crystal	symmetry	system	theory	remark	result
tetragonal CdBe4Te5	I-4m2	-	r2SCAN and r2SCAN+rVV10	-	ε∞ 7.10; ionic dielectric constant 1.89; optical refractive index 2.67; birefringence Δn 0.043; sub-bandgap reflectance 0.206; electronic polarizability αe 39.3 Å³ per formula unit
wurtzite SiC	-	free carriers (electrons)	r2SCAN + SOC	-	S at carrier concentration 1e+18 cm⁻³ and T = 600 K -512 uV/K; S at carrier concentration 1e+19 cm⁻³ and T = 600 K -316 uV/K; S at carrier concentration 1e+20 cm⁻³ and T = 600 K -138 uV/K
monoclinic AgPdO2	P2/m	-	HSE06 + SOC	-	Seebeck coefficient along the maximum-conductivity direction at zero doping and T = 600 K -600 uV/K; Seebeck coefficient along the maximum-conductivity direction at zero doping and T = 900 K -451 uV/K; thermoelectric power of the undoped crystal along its second-best conducting axis at 600 K -551 uV/K; thermoelectric power of the undoped crystal along its second-best conducting axis at 900 K -455 uV/K; intrinsic thermopower along the third most conductive direction at 600 K 293 uV/K; intrinsic thermopower along the third most conductive direction at 900 K 132 uV/K
Tb2NiMnO6	P21/c	-	r2SCAN+U	-	E_form -2.89 eV/atom
ZnScGaO4	R3m	at 300 K	r2SCAN	-	phonon frequency below which 50% of the heat is carried for a grain size of 100 nm 117 cm^-1; phonon frequency below which 90% of the heat is carried for a grain size of 100 nm 253 cm^-1
Ruddlesden-Popper K3Mn2F7	-	-	r2SCAN+U	without LO-TO splitting	ω_max(Γ) 431 cm^-1
monoclinic IrSbS4	C2/m	-	r2SCAN+rVV10	-	rms atomic displacement of iridium per Cartesian direction at 0 K 0.028 Å; rms atomic displacement of antimony per Cartesian direction at 0 K 0.035 Å; rms atomic displacement of sulfur per Cartesian direction at 0 K 0.047 Å
tetragonal SrCaCr2O8	I-4m2	-	r2SCAN	-	max. EO coefficient rij 1.03 pm/V; maximum n³r 5.98 pm/V; maximum electro-optic figure of merit n³r/ε (ε along the field) 0.75 pm/V